We ran DFT (PBE) on Li2PbO2 (P-3m1) and found that its theoretical density is 6.71 g/cm^3, its energy relative to competing phases is 129 meV/atom and its cohesive energy Ec is 3.90 eV atom⁻¹. When technetium aluminum germanide (Tc₂Al₂Ge) (P3m1, no. 156) is calculated with r2SCAN meta-GGA, the theoretical density is 6.63 g/cm^3, the cohesive energy Ec is 4.83 eV atom⁻¹ and the N(EF) is 0.581 per eV per atom. We ran r2SCAN meta-GGA on Mn₂FeNiCu intermetallic (Cmmm, no. 65) and found that its theoretical density is 7.66 g/cm^3, its cohesive energy Ec is 3.94 eV atom⁻¹ and its N(EF) is 0.624 per eV per atom. We ran r2SCAN meta-GGA on vanadium technetium oxide (VTcO₆) (P1, no. 1) and found that its theoretical density is 3.84 g/cm^3, its energy relative to competing phases is 70 meV/atom and its cohesive energy Ec is 5.29 eV atom⁻¹. We ran r2SCAN+rVV10 on Na2Cd3SnAs4 (Cm) and found that its theoretical density is 5.41 g/cm^3, its energy relative to competing phases is 28 meV/atom, its cohesive energy Ec is 2.54 eV atom⁻¹ and its N(EF) is 0.07 per eV per atom. We ran r2SCAN+D4 on AlICl6 (P21) and found that its theoretical density is 2.56 g/cm^3 and its energy relative to competing phases is 10 meV/atom. Measurements on AlICl6 (monoclinic) find a density of 2.64 g/cm³ (single crystal, X-ray density, single-crystal X-ray diffraction). We ran r2SCAN+rVV10 on rubidium zirconium bromide (Rb₂ZrBr₆) (Fm3̄m, no. 225) and found that its theoretical density is 4.14 g/cm^3, its energy relative to competing phases is -78 meV/atom and its cohesive energy Ec is 3.70 eV atom⁻¹. When calcium iridium silicide (CaIr₂Si₂) (I4/mmm, no. 139) is calculated with DFT (PBEsol), the theoretical density is 9.71 g/cm^3 and the N(EF) is 0.28 per eV per atom. When BeSiP2 (Pna21) is calculated with r2SCAN meta-GGA, the theoretical density is 2.46 g/cm^3, the energy relative to competing phases is 13 meV/atom and the cohesive energy Ec is 4.25 eV atom⁻¹. When SrPb₃Bi₄ intermetallic (Pm3̄m, no. 221) is calculated with r2SCAN meta-GGA, the theoretical density is 9.03 g/cm^3, the cohesive energy Ec is 2.50 eV atom⁻¹ and the N(EF) is 0.928 per eV per atom. We ran r2SCAN+rVV10 on potassium thorium selenide (KTh₂Se₆) (Immm, no. 71) and found that its theoretical density is 6.34 g/cm^3, its energy relative to competing phases is -23 meV/atom, its cohesive energy Ec is 5.01 eV atom⁻¹ and its N(EF) is 0.08 per eV per atom. We ran r2SCAN meta-GGA on TiNbIn intermetallic (P6₃/mmc, no. 194) and found that its theoretical density is 7.67 g/cm^3, its energy relative to competing phases is -7 meV/atom and its N(EF) is 0.48 per eV per atom. When lutetium gold oxide (LuAuO₂) (R3̄m, no. 166) is calculated with r2SCAN meta-GGA, the theoretical density is 10.74 g/cm^3, the energy relative to competing phases is 58 meV/atom and the cohesive energy Ec is 5.78 eV atom⁻¹. We ran r2SCAN+rVV10 on cesium lithium chloride (CsLi₂Cl₃) (Cmcm, no. 63) and found that its theoretical density is 2.73 g/cm^3, its energy relative to competing phases is 18 meV/atom and its cohesive energy Ec is 3.51 eV atom⁻¹. When NaLi₂Sn₂ intermetallic (P4/mbm, no. 127) is calculated with r2SCAN meta-GGA, the theoretical density is 3.95 g/cm^3, the energy relative to competing phases is 50 meV/atom, the cohesive energy Ec is 2.45 eV atom⁻¹ and the N(EF) is 0.25 per eV per atom. We ran r2SCAN+rVV10 on CaBrCl (Pnma, no. 62) and found that its theoretical density is 3.57 g/cm^3, its energy relative to competing phases is 18 meV/atom and its cohesive energy Ec is 4.20 eV atom⁻¹. We ran r2SCAN+rVV10 on TlCuThSe3 (Cmcm) and found that its theoretical density is 7.57 g/cm^3, its energy relative to competing phases is -22 meV/atom and its cohesive energy Ec is 4.71 eV atom⁻¹. When yttrium rhodium phosphide (Y₃RhP) (Cmcm, no. 63) is calculated with r2SCAN meta-GGA, the theoretical density is 5.33 g/cm^3, the energy relative to competing phases is 149 meV/atom, the cohesive energy Ec is 5.24 eV atom⁻¹ and the N(EF) is 0.87 per eV per atom. When 2H-NbSe₂ (P6₃/mmc, no. 194) is calculated with r2SCAN+rVV10, the theoretical density is 6.22 g/cm^3, the cohesive energy Ec is 5.07 eV atom⁻¹ and the N(EF) is 0.335 per eV per atom. Measurements on it find a density of 6.3 g/cm³ (2H). When scandium palladium germanide (ScPd₂Ge₂) (I4/mmm, no. 139) is calculated with r2SCAN meta-GGA, the theoretical density is 7.77 g/cm^3, the energy relative to competing phases is 88 meV/atom, the cohesive energy Ec is 4.66 eV atom⁻¹ and the N(EF) is 0.58 per eV per atom. We ran r2SCAN meta-GGA on Zn₄AlPS₄ (Imm2, no. 44) and found that its theoretical density is 3.77 g/cm^3, its energy relative to competing phases is 1 meV/atom and its cohesive energy Ec is 3.40 eV atom⁻¹. When TlNbTeO₅ (Cc, no. 9) is calculated with r2SCAN+rVV10, the theoretical density is 6.61 g/cm^3, the energy relative to competing phases is 23 meV/atom and the cohesive energy Ec is 5.11 eV atom⁻¹. We ran r2SCAN+rVV10 on calcium magnesium antimonide (CaMg₂Sb₂) (P3̄m1, no. 164) and found that its theoretical density is 3.92 g/cm^3, its energy relative to competing phases is -102 meV/atom and its cohesive energy Ec is 3.17 eV atom⁻¹. In experiments on it, the density is 3.95 g/cm³ (Al2CaSi2 type, direct density measurement). When Bi₂GeTe₄ (R3̄m, no. 166) is calculated with rev-vdW-DF2, the theoretical density is 7.17 g/cm^3. As measured, Bi2GeTe4 (R-3m) has a density of 7.54 g/cm³ (hexagonal). When rubidium chromium selenide (Rb₂Cr₃Se₄) (Cm, no. 8) is calculated with r2SCAN meta-GGA, the theoretical density is 4.17 g/cm^3, the energy relative to competing phases is 12 meV/atom and the cohesive energy Ec is 3.41 eV atom⁻¹. We ran r2SCAN+D4 on PBr₃ (R3̄, no. 148) and found that its theoretical density is 3.30 g/cm^3. When PBr3 (Pnma) is measured, the density is 3.47 g/cm³ (from unit cell). We ran r2SCAN meta-GGA on barium zinc oxide (BaZnO₂) (Pnma, no. 62) (spin-unpolarized) and found that its theoretical density is 6.15 g/cm^3 and its cohesive energy Ec is 4.50 eV atom⁻¹. When Cs₃Pt₂Ge₂Cl (Pmmn, no. 59) is calculated with r2SCAN+rVV10, the theoretical density is 5.78 g/cm^3, the cohesive energy Ec is 3.87 eV atom⁻¹ and the N(EF) is 0.115 per eV per atom. When Zr₂IrCu intermetallic (Fm3̄m, no. 225) is calculated with DFT (PBE), the theoretical density is 10.20 g/cm^3, the energy relative to competing phases is 43 meV/atom, the cohesive energy Ec is 6.33 eV atom⁻¹ and the N(EF) is 0.87 per eV per atom. When ZnBe2S3 (Cc) is calculated with r2SCAN meta-GGA, the theoretical density is 3.11 g/cm^3, the energy relative to competing phases is 17 meV/atom and the cohesive energy Ec is 4.11 eV atom⁻¹. When LiYCu2P2 (P-3m1) is calculated with r2SCAN meta-GGA, the theoretical density is 5.27 g/cm^3, the energy relative to competing phases is -29 meV/atom, the cohesive energy Ec is 4.29 eV atom⁻¹ and the N(EF) is 0.05 per eV per atom. We ran r2SCAN+rVV10 on arsenopyrite-type RuSbTe (P21/c) and found that its theoretical density is 8.80 g/cm^3 and its cohesive energy Ec is 4.37 eV atom⁻¹. Experiment gives it a density of 8.87 g/cm³ (arsenopyrite type, 298 K, X-ray density).